InGaZnO4 in the amorphous phase, O atom (bonded to 2 In and 1 Ga; 3.59 Å from the defect) at an O vacancy (charge +2; the missing O was bonded to 2 In and 2 Zn; nearest metals Zn at 2.2 Å, In at 2.3 Å, In at 2.4 Å, Zn at 2.5 Å and Zn at 3.4 Å) by DFT (r2SCAN) (remark: such values missed their lab check; a learned potential made the glass) -> oxygen-17 quadrupolar coupling C_Q 4.47 MHz, quadrupolar asymmetry parameter η_Q 0.67